DFT results

With PBEsol, we obtain for Cd₄MgS₄Se (R3m, No. 160) a Θ_D (elastic) of 223.3 K.
With PET-MAD-S 1.6 (machine-learned potential), we obtain for Al₄InN₅ (Imm2, No. 44) a Θ_D (elastic) of 755.4 K.
Calculations on BiCuSr (P6̄m2, No. 187) with PBEsol yield a Θ_D (elastic) of 210.7 K.
With PBEsol, we obtain for Br₆Li₂PTl (R3̄, No. 148) a Θ_D (elastic) of 160.0 K.
With PBEsol, we obtain for BeSeTe₄Zn₄ (Imm2, No. 44) a Θ_D (elastic) of 248.4 K.
With PBEsol, we obtain for RuGe2 (I4/mcm) a Θ_D (elastic) of 405.7 K.
Calculations on Si₇Sn (Pmm2, No. 25) with PET-OMAD-S (machine-learned potential) yield a Θ_D (elastic) of 440.4 K.
With PBEsol, we obtain for Au₂Cs₃I (Immm, No. 71) a Θ_D (elastic) of 83.39 K.
Calculations on Si₆TaTiZr (P2, No. 3) with PBEsol yield a Θ_D (elastic) of 616.9 K.
Calculations on AlGaLaZn₂ (Imm2, No. 44) with r²SCAN yield a Θ_D (elastic) of 357.6 K.
With PBEsol, we obtain for SrS3 (P-421m) a Θ_D (elastic) of 342.5 K.
Calculations on CaO₄W (P2/c, No. 13) with PET-OMAD-S (machine-learned potential) yield a Θ_D (elastic) of 329.7 K. In the lab, CaO4W (tetragonal, I41/a) shows a Debye temperature of 349.1 K (293 K, from elastic constants, Hill average of measured adiabatic single-crystal elastic constants).
With optB88-vdW, we obtain for AsAuCa (P6̄m2, No. 187) a Θ_D (elastic) of 206.1 K.
Calculations on Ag₂CaTe₂ (P3̄m1, No. 164) with PBEsol yield a Θ_D (elastic) of 172.2 K.
Calculations on O₄RuV (Cmmm, No. 65) with PBEsol yield a Θ_D (elastic) of 676.0 K.
Calculations on CdMgSe₄Zn₂ (R3m, No. 160) with PBEsol yield a Θ_D (elastic) of 230.2 K.